First-principles data

## AlAs/Al0.6875Ga0.3125As heterojunction on GaAs(001)
HSE06 with spin–orbit coupling results
Ec(Al0.6875Ga0.3125As) - Ec(AlAs): 0.172 eV
Ev(AlAs) - Ev(Al0.6875Ga0.3125As): -0.189 eV
calculated Eg(AlAs): 1.971 eV
calculated Eg(Al0.6875Ga0.3125As): 1.954 eV

## In0.3125Ga0.6875Sb/InAs0.875Sb0.125 heterojunction on GaSb(110)
HSE06 with spin–orbit coupling results
Ec(InAs0.875Sb0.125) - Ec(In0.3125Ga0.6875Sb): -0.808 eV
Ev(In0.3125Ga0.6875Sb) - Ev(InAs0.875Sb0.125): 0.548 eV
calculated Eg(In0.3125Ga0.6875Sb): 0.406 eV
calculated Eg(InAs0.875Sb0.125): 0.147 eV

## β-AlGaO3/β-Ga2O3 on β-AlGaO3(001)
a dielectric-dependent hybrid with spin–orbit coupling results
Ec(β-Ga2O3) - Ec(β-AlGaO3): -0.994 eV
calculated Eg(β-AlGaO3): 6.349 eV
calculated Eg(β-Ga2O3): 5.256 eV

## In0.6875Al0.3125Sb/InSb heterojunction on InSb(001)
HSE06 with spin–orbit coupling results
Ec(InSb) - Ec(In0.6875Al0.3125Sb): -0.314 eV
Ev(In0.6875Al0.3125Sb) - Ev(InSb): -0.057 eV
calculated Eg(In0.6875Al0.3125Sb): 0.448 eV
calculated Eg(InSb): 0.077 eV

## Si0.15625Ge0.84375/Si0.375Ge0.625 heterojunction on Si0.5Ge0.5(001)
HSE06 with spin–orbit coupling results
Ec(Si0.375Ge0.625) - Ec(Si0.15625Ge0.84375): -0.086 eV
Ev(Si0.15625Ge0.84375) - Ev(Si0.375Ge0.625): 0.227 eV
calculated Eg(Si0.15625Ge0.84375): 0.794 eV
calculated Eg(Si0.375Ge0.625): 0.936 eV

## InAs0.125P0.875/Zn0.125Mg0.875S0.75Te0.25 on CdS0.9375Te0.0625(110)
HSE06 with spin–orbit coupling results
remark: this method failed a lab check: barrier for electrons
Ec(Zn0.125Mg0.875S0.75Te0.25) - Ec(InAs0.125P0.875): 0.807 eV

## Al0.0625Ga0.9375As/In0.25Ga0.75As heterojunction on GaAs(001)
HSE06 with spin–orbit coupling results
Ec(In0.25Ga0.75As) - Ec(Al0.0625Ga0.9375As): -0.280 eV
Ev(Al0.0625Ga0.9375As) - Ev(In0.25Ga0.75As): -0.144 eV
calculated Eg(Al0.0625Ga0.9375As): 1.373 eV
calculated Eg(In0.25Ga0.75As): 0.950 eV

## β-Al0.5In0.5GaO3/β-Al0.5In0.25Ga1.25O3 heterojunction on β-Ga2O3(001)
a dielectric-dependent hybrid with spin–orbit coupling results
Ec(β-Al0.5In0.25Ga1.25O3) - Ec(β-Al0.5In0.5GaO3): 0.206 eV
calculated Eg(β-Al0.5In0.5GaO3): 4.815 eV
calculated Eg(β-Al0.5In0.25Ga1.25O3): 5.159 eV